Calculated properties

formula & space group & method & energy offset between the first and second valence bands [eV] \\
\hline
magnesium niobium oxide (Mg$_3$Nb$_2$O$_8$) & Cmce, orthorhombic & DFT-r2SCAN & 0.00 \\
lithium thallium palladium oxide (Li$_3$Tl$_3$PdO$_8$) & R$\bar{3}$m, rhombohedral & DFT-r2SCAN & 0.00 \\
lithium tantalum oxide (Li$_3$TaO$_4$) & I4/mmm, tetragonal & DFT-r2SCAN & 0.00 \\
strontium calcium zinc oxide (SrCa$_2$ZnO$_4$) & Cmcm, orthorhombic & DFT-r2SCAN & 0.00 \\
K$_2$ReOBr$_5$ & I4mm, tetragonal & r2SCAN+rVV10 & 0.81 \\
barium silver zirconium sulfide (BaAg$_2$ZrS$_4$) & I222, orthorhombic & r2SCAN+rVV10 & 1.79 \\
Sr$_2$Ca$_2$As$_2$O & I4/mmm, tetragonal & r2SCAN+rVV10 & 0.00 \\
barium titanium tantalum oxide (Ba$_3$Ti$_4$Ta$_4$O$_{21}$) & C2/c, monoclinic & DFT-r2SCAN & 0.00 \\
C$_{12}$H$_{18}$N$_4$O$_2$ & C2/c, monoclinic & r2SCAN+rVV10 & 0.03 \\
dysprosium thulium nitride (DyTm$_5$N$_6$) & C2/m, monoclinic & DFT-r2SCAN & 0.00 \\
C$_9$H$_{14}$N$_2$O$_7$ & P2$_1$, monoclinic & r2SCAN+rVV10 & 0.00 \\
K2ZnPo2 & Ibam & r2SCAN+rVV10 & 0.00 \\